Within harmonic transition-state theory on rev-vdW-DF2, the reaction Ru(PhEt)(chd)* → Ru(chd)* + PhEt* on Ru(10-15) (PhEt: ethylbenzene, chd: 1,3-cyclohexadiene) (remark: this method missed its lab check on barriers; a bond is so stretched that an adsorbate may be little more than its pieces; the barrier may be too low, as DFT didn't follow the whole path) is found to have a base-10 logarithm of the forward reaction rate constant in s⁻¹ at 200 °C of 11.5, a base-10 logarithm of the forward reaction rate constant in s⁻¹ at 300 °C of 11.8 and a base-10 logarithm of the forward reaction rate constant in s⁻¹ at 400 °C of 12.0.
Within r²SCAN, interstitial Si in 4H-SiC in P63mc (4H polytype, charge +2, C3v symmetry) is found to have an average Si–C bond length over 3 bonds to the defect Si of 1.856 Å and a total magnetic moment (spin contribution) of 0 μB.
Within r2SCAN+rVV10, polar orthorhombic (Pca2_1) HfO₂, Y on 6.25% of cation sites, Ti on 3.12% of cation sites, compensating O vacancies on 1.56% of O sites (fully relaxed Hf₂₉Y₂TiO₆₃ supercell, one special quasi-random structure) is found to have a unit-cell volume per cation site of 33.41 Å³ and a d_polar, anion average, referenced to fluorite sites of 0.266 Å.
An O atom (bonded to 2 In and 1 Zn at 1.92 to 2.07 Å) in amorphous In-Zn-O with In:Zn = 2:1 (undefected host, quenched structure no. 1) was studied in r²SCAN (remark: such values missed their lab check; a learned potential made the glass), where its ¹⁷O quadrupole coupling constant (C_Q) equals 5.40 MHz and its quadrupole asymmetry parameter η equals 0.55.
gaseous P(vinyl)2 (name: divinylphosphorus) was studied in PBE0-D3(BJ)//ωB97X-D3(BJ) (remark: not checked against measurements), where its ionisation energy (vertical) equals 7.55 eV, its adiabatic IE equals 7.50 eV, its vertical electron affinity equals 1.17 eV, its EA (adiabatic) equals 1.30 eV and its negative-ion vertical detachment energy equals 1.33 eV.
A surface Mg atom (bonded to 5 O, and to F of the adsorbate; level with the adsorbate-free surface's top heavy atom; one of 2 alike) beside intact adsorbed CF2 on pristine MgO(100) (surface coverage 0.71 nm⁻²) was studied in r2SCAN on r2SCAN+rVV10 geometries (remark: at best metastable, as a reacted form is lower), where its net Bader charge of the magnesium atom in the ground state equals 1.69 e and its Bader charge on core-ionised Mg, counting the hole's positive charge equals 2.29 e.
Within r2SCAN+rVV10, H₂S on Si(111) whose top Si atoms each carry one H (molecular adsorption, coverage 0.87 nm⁻²) is found to have a min. nonbonded d(S···H), S in adsorbate, H in surface of 2.93 Å and a maximum change in S–H bond length upon adsorption of 0.002 Å.
Within transition-state theory on r2SCAN+rVV10, the reaction Hf(OiPr)4 → Hf(OiPr)3* + OiPr* (Hf(OiPr)4 = tetraisopropoxohafnium) at a full inhibitor layer of butanethiol (bound by BuSH → C4H9* + S* + ½ H2; 2.7 per nm²), less one molecule per cell, on clean W(110) (lateral cell area 1.48 nm², under 10 Pa of gas) (remark: not checked against measurements; a higher saddle may lie on the way; an unconfirmed saddle; the inhibitors move aside, over an unknown barrier; with estimated vibrations) is found to have a log₁₀ of the Arrhenius prefactor for the surface reaction starting from the adsorbed state, in s⁻¹, at 250 °C of 13.1 and a log10[k(250 °C)/s⁻¹] for the adsorbed precursor state reacting of 4.3.
Within RPBE ΔSCF on r2SCAN+rVV10 geometries, a C atom (bonded to H, 2 C and Hf; one of 5 alike) of intact adsorbed HfCp(NMe2)3 on Mo(110), with half a layer of O in threefold hollows (2×1) (coverage 0.89 per nm²) (remark: its lab check passed, but had no case like this; at best metastable, as a reacted form is lower; the hole is probably overscreened in this small cell; a charge-transfer final state, so the main line may lie higher) is found to have a BE(C 1s) relative to the Fermi edge with single-line experimental calibration of 285.01 eV.
A Cr atom occupying an Al lattice site (CrAl) in CuAu-ordered Ga₀.₅Al₀.₅As in P-4m2 (ordered alloy) was studied in HSE (remark: this method missed its lab check on levels), where its zero-phonon line (ZPL) for electron capture at q = 0 equals 1.02 eV, its lattice relaxation energy for electron capture by the 0 charge state equals 0.18 eV, its mean energy of the phonons coupled to electron capture by a center of charge 0 equals 24 meV, its Huang–Rhys factor S (lower bound, electron capture, q = 0) equals 7.5, its classical ΔEb for nonradiative electron capture at charge 0 equals 0.98 eV and its emission peak energy for radiative electron capture in charge state 0 equals 0.84 eV.
Within r2SCAN-D4/SMD//B3LYP-D4, the cleavage of the Ge-H bond in GeH(GeH₃)₂-H (Ge cluster model) by aqueous HF₂⁻ (1 further explicit water, etchant at 1 mol/L, direct path with no adduct) (remark: this method missed its lab check; with so few waters the separated reactants lie too high, so the etchant seems too reactive) is found to have a Gibbs free energy of the reactant complex relative to the separated reactants at 25 °C of 31.2 kJ/mol, a relative Gibbs free energy of the TS for Ge–F formation, Ge–H cleavage and H transfer at 25 °C (separated reactants = 0) of 120.9 kJ/mol and a ΔGPC relative to isolated reactants (T = 25 °C) of 24.1 kJ/mol.
Cleavage along the (10-10) plane of Co in P6₃/mmc (bulk interplanar distance at the cut d = 1.42 Å) was studied in GGA-PBEsol, where its largest magnetic moment on any atom after rigid separation by 1.05 Å equals 1.81 μB, its largest magnetic moment on any atom after rigid separation by 1.4 Å equals 1.83 μB, its largest magnetic moment on any atom after rigid separation by 1.9 Å equals 1.84 μB, its largest magnetic moment on any atom after rigid separation by 2.6 Å equals 1.84 μB, its largest magnetic moment on any atom after rigid separation by 3.6 Å equals 1.83 μB and its maximum local magnetic moment at large rigid separation equals 1.83 μB.
The reaction Zr* + F* + Sn(acac)2(g) → Zr(acac)* + SnF(acac)(g) at a top Zr atom (originally bonded to 6 F) on non-crystalline ZrF₄ (surface unit cell of 1.39 nm²) was studied in rev-vdW-DF2//r2SCAN+rVV10 (remark: not checked against measurements; one site of one small amorphous model), where its reaction energy of the ligand uptake step equals -0.77 eV.
Within harmonic transition-state theory on r2SCAN+rVV10//rev-vdW-DF2, SiF₃* → SiF₂* + F* on the Ni/Si-terminated NiSi(010) surface (lattice parameters b < a < c) (remark: the same calculation in rev-vdW-DF2 missed its lab check on barriers) is found to have a base-10 logarithm of the forward reaction rate constant in s⁻¹ at 200 °C of 8.1, a base-10 logarithm of the forward reaction rate constant in s⁻¹ at 300 °C of 8.9, a base-10 logarithm of the forward reaction rate constant in s⁻¹ at 400 °C of 9.5 and a lg(k_rev/s⁻¹) at 300 °C, site-normalised, unit coverages of 5.4.
Within r²SCAN, F at an interstitial site (Fᵢ) in Ti in P6₃/mmc (F absorbed from F₂ gas into its preferred site, coordinated to 6 Ti) (remark: not checked against measurements) is found to have an E_sol (no ZPE) of -3.97 eV and a dissolution energy including zero-point vibrational energy of -3.94 eV.
CuCl on chlorine-covered, Al-terminated θ-CuAl₂(001) (Cl coverage 5.5 nm⁻²) (1.46 nm² surface supercell) was studied in rev-vdW-DF2 (remark: this method missed its lab check on clean surfaces; the layer rearranges into a higher form than its reference, and a lower one may exist), where its chemisorption or physisorption energy (negative if bound) equals -2.66 eV.
an isolated slab with 6 metal-atom layers built from bulk ferroelectric Pca21 ZrO₂ in the (001) orientation (bulk polarization along c, 1×2 supercell, OH⁻ on the positive termination and H⁺ on the negative one, each at a coverage of 3 per 53 Å² cell) was studied in r2SCAN+rVV10 (remark: not checked against measurements), where its effective coordination number CN_eff for cation plane 1, starting from the surface with positive polarization charge equals 5.8, its effective coordination number CN_eff for cation plane 2, starting from the surface with positive polarization charge equals 6.7, its effective coordination number CN_eff for cation plane 3, starting from the surface with positive polarization charge equals 6.7, its effective coordination number CN_eff for cation plane 4, starting from the surface with positive polarization charge equals 6.7, its effective coordination number CN_eff for cation plane 5, starting from the surface with positive polarization charge equals 6.6 and its effective coordination number CN_eff for cation plane 6, starting from the surface with positive polarization charge equals 5.8.
An inhibitor layer of iodoethane (bound by EtI + H* → C2H5* + HI) on OH-terminated amorphous Al₂O₃ (7.2 OH nm⁻²) (1.11 nm² surface unit cell) was studied in r2SCAN+rVV10 (remark: this method missed its lab check on layers' densities and losses; one patch of a glass that a learned potential made; the full layer is unfavourable at 200 °C and 100 Pa; the slab has a lower form), where its coverage at saturation, defined by site exhaustion or by further molecules gaining over 0.6 eV less than the first equals 4.5 molecules per nm².
MoO2Cl2 adsorbed on a full inhibitor layer of 1,2,4-triazole (bound by triazole + NH2* → C2H2N3* + NH3; 3.4 per nm²) on non-crystalline Si₃N₄ with 4.3 surface NH₂ and 4.3 surface NH per square nanometer (1.16 nm² surface unit cell) was studied in ωB97M-V//r2SCAN+rVV10 (remark: not checked against measurements; one patch of a glass that a learned potential made; the slab has a lower form), where its energy of molecular adsorption, with negative values meaning bound equals -1.31 eV.
Within PBEsol ΔSCF on r2SCAN+rVV10 geometries, a C atom (in C2H5O; bonded to 2 H, O and C) of reacted Si(OEt)4 (split into C6H15O3Si (on O) and C2H5O (on Si)) on dried amorphous SiO2, with strained, exposed Si and 1.4 free OH per nm² (coverage 0.69 per nm²) (remark: not checked against measurements; one small patch, and a learned potential made the glass; the surface is metastable, as it has a lower form; other products may be lower) is found to have a core-level C 1s binding-energy shift (relative to C bonded to 2 H, O and C in gaseous Si(OEt)4) of 0.18 eV.
Within scalar-relativistic LDA, the isolated neutral O–Zn diatomic system (lowest-energy state found, classical scattering from the repulsive branch, as a function of c.m. collision energy) (remark: not checked against measurements) is found to have a cross section for momentum transfer at an energy of 100 eV of 2.20 Å², a cross section for momentum transfer at an energy of 300 eV of 1.26 Å², a cross section for momentum transfer at an energy of 1000 eV of 0.616 Å² and a cross section for momentum transfer at an energy of 3000 eV of 0.278 Å².
Within ωB97M-V//ωB97X-D3(BJ), the gas-phase dissociative ionization e⁻ + MoCpMe(CO) → MoMe(CO)⁺ + Cp + 2 e⁻ (remark: not checked against measurements; a ground state's spin is unsure) is found to have a thermodynamic threshold (T = 0 K) of 10.68 eV.
the reaction ring-C5* → CCCCC* on Rh(211) (ring-C5: a ring of bare carbon atoms) was studied in rev-vdW-DF2, where its d(C–C) at the saddle point for the bond being cleaved equals 1.86 Å, its magnitude of the imaginary frequency at the transition state in the rigid-slab approximation equals 603 cm⁻¹, its net QTAIM charge on the adsorbate in the transition state equals -1.02 e and its ZPE correction to the forward barrier equals -0.08 eV.
Within B2GP-PLYP-D3(BJ)//ωB97X-D3(BJ), the gas-phase dissociative electron attachment e⁻ + GeCl(OMe) → Ge(OMe)⁻ + Cl (remark: not checked against measurements) is found to have a thermodynamic threshold (T = 0 K) of 3.66 eV.
Within PBE0-D3(BJ)//ωB97X-D3(BJ), the gas-phase ion-pair formation e⁻ + MoCl3(OtBu) → MoCl2(OtBu)⁺ + Cl⁻ + e⁻ (remark: not checked against measurements) is found to have a thermodynamic threshold (T = 0 K) of 7.54 eV.
the gas-phase bond fission of CoCl₂(C₂H₄) yielding CoCl(C₂H₄) + Cl was studied in r2SCAN-D4//ωB97X-D3(BJ) (remark: not checked against measurements), where its ΔE_diss(0 K) equals 2.84 eV.
An H atom (neighbours Zn at 1.65 Å (which has 4 O), In at 1.89 Å (5 O); nearest O at 2.55 and 2.68 Å) at an O vacancy holding two H (charge +2; as one H on metal and a hydroxyl; the missing O was bonded to 1 In and 3 Zn; nearest metals Zn at 1.8 Å, In at 2.0 Å, Zn at 2.4 Å, Zn at 2.4 Å and In at 3.6 Å) in In-Ga-Zn oxide (amorphous, 5:1:6 metal atomic ratio) was studied in HSE06 on r2SCAN geometries (remark: such values missed their lab check, which had only other elements; a learned potential made the glass; includes a lasting rearrangement of the glass), where its ²H quadrupole coupling constant C_Q equals 0.056 MHz and its quadrupole asymmetry parameter η equals 0.60.
Within RPBE//rev-vdW-DF2, the dissociation of adsorbed CH₃CHNCH₃ into adsorbed CH₃CNCH₃ and H on the Al/Ni-terminated NiAl(110) surface is found to have a forward barrier Ea,fwd, referenced to the adsorbed reactant of 1.02 eV and an Ea,app (from the gas-phase reactant) of 0.78 eV.
The reaction O-[C4H12NSi]* + HfCp(NMe2)3 → O-Hf(C5H5)(NMe2)2* + [C4H12NSi]NMe2 (HfCp(NMe2)3 = (cyclopentadienyl)tris(dimethylamido)hafnium) at a full inhibitor layer of bis(dimethylamino)dimethylsilane (bound by SiMe2(NMe2)2 + H* → SiC4H12N* + C2H7N; 1.7 per nm²), less one molecule per cell, on OH-terminated amorphous HfO₂ (6.7 OH nm⁻²) (lateral cell area 1.19 nm², under 10 Pa of gas) was studied in transition-state theory on optB88-vdW//r2SCAN+rVV10 (remark: not checked against measurements; from a constrained structure, not a true saddle; one patch of a glass that a learned potential made; with estimated vibrations), where its log10[k(250 °C)/s⁻¹] for the adsorbed precursor state reacting equals -12.6.
Ba-doped monoclinic HfO₂ (P21/c) with Ba on 6.25% of cation sites and charge-compensating vacancies on 3.12% of O sites (film constrained in plane to the (001) net of the polar phase, biaxially strained by +2%, own lowest-energy orientation, alloy modeled by one Hf₃₀Ba₂O₆₂ SQS) was studied in r2SCAN+rVV10 (remark: not checked against measurements; the monoclinic phase is strongly distorted), where its one third of the trace of the static dielectric tensor at fixed strain equals 18.6, its εr,⊥ (static, clamped), long axis and twofold axis in the film's plane equals 21.6, its tr(ε∞)/3 equals 4.51, its smallest eigenvalue of the static εr tensor at zero strain change equals 15.6, its intermediate principal value of the clamped static dielectric tensor equals 18.5 and its largest principal static dielectric constant at fixed strain equals 21.9.
the isolated neutral C–S diatomic system (head-on approach along the lowest potential curve found, at the stated c.m. energy) was studied in scalar-relativistic Hartree-Fock (remark: not checked against measurements), where its closest-approach distance at 1000 eV equals 0.3029 Å.
Within HSE, a-In-Ga-Zn-O (In:Ga:Zn = 1:1:2) containing an O_i defect (where, in charge state 0, a peroxide bond joins an O lying 1.97 and 2.05 Å from two Ga atoms to an O lying 1.92 Å from Ga and 1.95 Å from Zn) (remark: a learned potential made the glass; not checked against measurements, and a related check on crystals missed; a single hole may be bound too weakly; one site in one model; includes a lasting rearrangement of the glass) is found to have a (0/1-) CTL below the CBM of 0.32 eV, a (1-/2-) CTL below the CBM of 1.18 eV, a (0/1-) CTL above the VBM of 2.19 eV and a (1-/2-) CTL above the VBM of 1.33 eV.